DFT results

## rhombohedral Ni$_3$CoRhNb [R3m]
PBEsol results
remark: not the ground state
energy of mixing from NbRhNi4 and NbRhCo4 in the F-43m structure: 23.06 meV/atom
Poisson's ratio (Hill average): 0.284
longitudinal speed of sound in a polycrystal: 6.330 km/s
transverse speed of sound in a polycrystal: 3.478 km/s
elastic Debye temperature: 506.3 K